DFT results

Compound; Space group; Functional; Remark; Result
HfSiC2; P63mc; PET-OMAD-S (machine-learned potential); -; "shear modulus (Hill average) 56.53 GPa; Young's modulus (Hill average) 152.5 GPa; elastic constant C11 275.7 GPa; elastic constant C12 103.0 GPa; elastic constant C13 123.1 GPa; elastic constant C33 264.4 GPa"
Al3Hg2Sc6Zn; Cmmm; PET-OMAD-S (machine-learned potential); -; "shear modulus (Hill average) 35.98 GPa; Young's modulus (Hill average) 93.22 GPa; highest zone-centre vibration of the computed cell 295.7 cm⁻¹; energy of mixing from Sc2ZnAl and Sc2HgAl in the P4/mmm structure 4.146 meV/atom; Poisson's ratio (Hill average) 0.295; longitudinal speed of sound in a polycrystal 4.614 km/s"
Cd2Hg3SSeTe3; Cm; SevenNet-0 (machine-learned potential); -; "shear modulus (Hill average) 9.16 GPa; Young's modulus (Hill average) 25.28 GPa; highest zone-centre vibration of the computed cell 230.8 cm⁻¹; energy of mixing from Cd5SSeTe3 and Hg5SSeTe3 in the Cm structure -1.985 meV/atom; Poisson's ratio (Hill average) 0.380; longitudinal speed of sound in a polycrystal 2.675 km/s"
Br2Cl4STl2; I4/mmm; LDA; -; "shear modulus (Hill average) 13.22 GPa; Young's modulus (Hill average) 34.44 GPa; highest zone-centre vibration of the computed cell 343.0 cm⁻¹; Poisson's ratio (Hill average) 0.302; longitudinal speed of sound in a polycrystal 2.874 km/s; transverse speed of sound in a polycrystal 1.529 km/s"
ordered Ga0.2In0.8As; Imm2; PET-OMat-S (machine-learned potential); -; "shear modulus (Hill average) 27.07 GPa; Young's modulus (Hill average) 68.82 GPa; highest zone-centre vibration of the computed cell 228.2 cm⁻¹; Poisson's ratio (Hill average) 0.271; Vickers hardness (empirical estimate) 4.087 GPa; longitudinal speed of sound in a polycrystal 4.041 km/s"
copper(II) niobate; P-1; MACE-MPA-0 (machine-learned potential); not the ground state; "shear modulus (Hill average) 45.48 GPa; Young's modulus (Hill average) 117.4 GPa; Poisson's ratio (Hill average) 0.291; longitudinal speed of sound in a polycrystal 5.618 km/s; transverse speed of sound in a polycrystal 3.052 km/s; elastic Debye temperature 430.6 K"
Fr5HBr4; I4/m; PET-MAD-S 1.6 (machine-learned potential); -; "shear modulus (Hill average) 2.53 GPa; Young's modulus (Hill average) 6.94 GPa; elastic constant C11 16.37 GPa; elastic constant C12 4.82 GPa; elastic constant C13 4.67 GPa; elastic constant C33 21.31 GPa"
O3Sr2Zn; Immm; rigid-ion Morse (force field); -; "shear modulus (Hill average) 43.72 GPa; Young's modulus (Hill average) 112.2 GPa; Poisson's ratio (Hill average) 0.283; longitudinal speed of sound in a polycrystal 5.205 km/s; transverse speed of sound in a polycrystal 2.863 km/s; elastic Debye temperature 385.5 K"